* InP(100)-(2×2), ending in P dimers with one H each, recoil ejection of H from the surface, individual trajectory of hydrogen recoiling perpendicularly outward from the very top of the slab, initial kinetic energy 3.532 eV, 1 H–P bond to the surface, 0 K, 1.39 nm² cell: r²SCAN molecular dynamics backward pull on the H atom 2.22 fs into the trajectory 3.24 eV/Å, backward pull on the H atom 5.36 fs into the trajectory 1.66 eV/Å, backward pull on the H atom 10.44 fs into the trajectory 0.57 eV/Å, backward pull on the H atom 18.03 fs into the trajectory 0.19 eV/Å
* β-Ga2O3, pair made of Zn incorporated on the Ga sublattice and Cl incorporated on the O sublattice, charge +1, spin 1/2, on the Ga site with 4 O at a mean 1.84 Å and the O site with 3 Ga at a mean 1.91 Å, about C1 symmetry, nucleus: Cl with 1 Zn at 2.31 Å and 2 Ga at 2.35 to 2.37 Å, part of the defect, 3.18 Å from the atom with the most spin: DD-PBE0 on HSE06 geometries (remark: the isotropic part lacks core polarization) Fermi contact term for ³⁵Cl -0.46 MHz, b(³⁵Cl) (with A∥ = a + 2b) 1.03 MHz
* reaction Mo(CH2CHCH2)Cp(CO)2* → MoCp(CO)2* + CH2CHCH2* on Mo(110) precovered with 4.6 O per nm², surface cell area 1.75 nm²: harmonic transition-state theory on optB88-vdW//rev-vdW-DF2 (remark: the same calculation in rev-vdW-DF2 missed its lab check on clean surfaces' barriers; any barrier to entering the layer is left out; may be too fast, as any rise to the separated fragments isn't counted) log10 of the reactive sticking probability at 300 °C, assuming no blocking by the layer 0.0
* cubic AlOs [Pm-3m, #221], helium trapped by the aluminum vacancy, He coordination: 7 Al + 7 Os, one Os atom shifted from Os site to Al site: r²SCAN Bader charge on He -0.12 e, He Bader volume 5.3 Å3
* splitting of SiI3N(CH3)2* into N(CH3)2* and SiI3* on the Mo5Si3(110) surface with silicon as the outermost layer: RPBE//rev-vdW-DF2 (remark: the path may rise further; only an estimate, as no saddle converged; the reactant is unbound in this method, so this means little) activation barrier relative to the adsorbed reactant 0.13 eV
* interstitial H in amorphous In-Si-Zn oxide (In:Si:Zn = 3:1:2), 145-atom sample no. 4, Fermi level at the conduction band minimum, against ½H2: HISS (remark: a learned potential made the glass; not checked against measurements) formation energy of the most favorable site in the +1 charge state -0.62 eV, formation energy of the charge -1 defect at its most stable site, with only hydrides counted in the -1 state 0.06 eV
* monoclinic HfO2 [P21/c], Ca on Hf's site next to interstitial Li, charge 0, spin 1/2, about C1 symmetry, nucleus: Hf with 7 O at 2.05 to 2.20 Å, 3.52 Å from the atom with the most spin: r²SCAN on HSE06 geometries (remark: this charge is never the stable one; the isotropic part lacks core polarization) A_iso(¹⁷⁷Hf) -9.86 MHz, ¹⁷⁷Hf dipolar HFC A_dip (A∥ = A_iso + 2A_dip) 0.39 MHz
* α-cristobalite SiO2(101) with 4.9 single silanols per nm², band of the antisymmetric N-C stretch of CH3 bonded to N (mixed with the rock of CH3 bonded to N; one mode per cell) at the reacting site after the step O-Hf(C5H5)(NMe2)2* → O-HfH(C5H5)(NMe2)* + MeN=CH2 (earlier: HfCp(NMe2)3 binds at O-H and loses NMe2 as HNMe2), 1.6 nm² cell: r²SCAN+rVV10 (remark: such values missed their lab check in r2SCAN+rVV10; the product may have lower forms) harmonic frequency 1181 cm-1